First-principles data

Ta2MoPd (P4/mmm) by EAM (force field) => compression modulus 214 GPa
Ti3Te4, (110) thin film, about 7 Å thick, with Se for the outermost Te by DFT-r2SCAN => magnetic moment per atom 0.4 Bohr magnetons per atom
(100) NbNi2Si2 surface (I4/mmm), 5.4 Å film by DFT-HSE06 (remark: doubtful: it includes the strain energy of another functional's geometry) => surface energy 2.6 J m-2
Ti3NbC2N2 (R3m), (11-20) surface, 7.6 Å film by DFT-HSE06 => work function φ 3.4 eV
palladium selenite (C2/m), two-dimensional (2D) nanosheet, 3 layers by r2SCAN+rVV10 => harmonic mean of the directional hole effective masses 1.269 m_e
BeZn3S4 (I-42m), (100) surface, 7.8 Å film by DFT-r2SCAN => conduction band minimum below the vacuum level 5.1 eV
nickel carbide (R-3c) by DFT-PBEsol => cell volume per atom 9 Å³/atom
(10-10) Ti3Pd4In2 surface (P-3m1), 11.5 Å film by DFT-r2SCAN => magnetic moment per atom 0.3 Bohr magnetons per atom
(010) Ti2Nb3N5 surface (C2/m), 8.6 Å film by r2SCAN+SOC (remark: doubtful: it includes the strain energy of another functional's geometry) => surface energy 1.3 J m-2
Hf5W (Cmmm) by PET-MAD-S 1.6 (machine-learned potential) => compression modulus 100 GPa
(11-20) Ba2AuSi surface (R3m), 4.4 Å film by DFT-r2SCAN => average nearest-neighbor distance 2.838 angstrom, film thickness measured between the outermost atomic centers 2.496 angstrom, shortest interatomic distance 2.456 angstrom
Ga2SeS (Pmn21), As replacing Se (site 1 of 2), 1 in 8 by HSE06+D3(BJ) (remark: doubtful: it includes the strain energy of another functional's geometry) => energy of substitution 2.0 eV
La3Sb2S (P-3m1), (10-10) surface, 3.8 Å film by DFT-PBEsol => calculated energy band gap 0.0 eV
(001) PdAu2In6 surface (Immm), 13.7 Å film by DFT-r2SCAN => surface energy 0.7 J m-2
(100) C49 zirconium disilicide surface, 7.3 Å film by DFT-HSE06 => calculated energy band gap 0.0 eV; vs lab value: bulk ZrSi2 (Cmcm): band gap 0 eV (metallic, no gap)
CuCoCr4S8 (F-43m), neutral Cu interstitial, 28-atom cell, from the pure elements by DFT-PBEsol (remark: doubtful) => E_form 1.0 eV
MgNi2Si2 (I4/mmm), (100) surface, 7.6 Å film by MACE-MPA-0 (machine-learned potential) => surface energy 1.3 J m-2
(010) V2Se3 surface (P21/m), 11.4 Å film by v2-sregTM => work function φ 5.0 eV
Cs2ScAgF6 (Fm-3m), neutral Ag interstitial, 40-atom cell, from the pure elements by MS0 (remark: doubtful: it includes the strain energy of another functional's geometry) => E_form 4.8 eV
Hf4MoPd3 (P4/mmm), neutral Mo antisite on the Hf site (8-fold site), 32-atom cell by rev-vdW-DF2 => mean density of states in a window of roughly ±0.4 eV centred on E_F 0.842 states/eV per atom
(010) Li2NbO3 surface (C2/m), 4.4 Å film by DFT-HSE06 => average nearest-neighbor distance 1.920 angstrom, film thickness measured between the outermost atomic centers 3.203 angstrom, shortest interatomic distance 1.855 angstrom
Po (R-3m) by N12-SX => mean density of states in a window of roughly ±0.2 eV centred on E_F 0.441 states/eV per atom, average band velocity magnitude at E_F 20.27 10⁵ m/s
IrCo (P-3m1) by DFT-HSE06 => mean density of states in a window of roughly ±0.2 eV centred on E_F 0.559 states/eV per atom, spin polarization near E_F 13.08 %, largest local magnetic moment (spin contribution) 2.252 μB
FeTa2S6 (C2/m) by DFT-r2SCAN => magnetic moment per atom 0.3 Bohr magnetons per atom
PtTe2 (P63mc), sheet, 4 layers by HSE06+D3(BJ) => mean density of states in a window of roughly ±0.2 eV centred on E_F 0.189 states/eV per atom
Co3Ni5 (Pmm2), neutral Co antisite on the Ni site (site 5 of 5), 32-atom cell, Co-rich by r2SCAN+rVV10 (remark: doubtful: it includes the strain energy of another functional's geometry) => E_form 0.0 eV
Hf4Zr4CN7 (Cm), neutral Zr vacancy defect (site 3 of 4), 48-atom cell by DFT-HSE06 => mean density of states in a window of roughly ±0.4 eV centred on E_F 0.207 states/eV per atom
Y2Ni4CuAs3 (P-4m2), neutral Ni vacancy defect (site 1 of 3), 30-atom cell by DFT-r2SCAN => avg. 1NN radial relaxation around the defect (+ outward, − inward) -0.024 angstrom, maximum host-atom displacement Δr_max 0.058 angstrom
MgCd2O3 (Cc) by evGW0@r2SCAN => calculated E_g^dir 1.906 eV
Ti10B3C3Si4 (P2/m) by DFT-r2SCAN => formation enthalpy -0.7 eV per atom
Pd8AgZn2, (010) thin film, about 10 Å thick (on the ordered crystal's own axes), with Au for the outermost Pd by DFT-r2SCAN => work function φ 5.0 eV
BaPo (Fm-3m), (110) surface, 5.0 Å film by DFT-HSE06 => surface energy 0.4 J m-2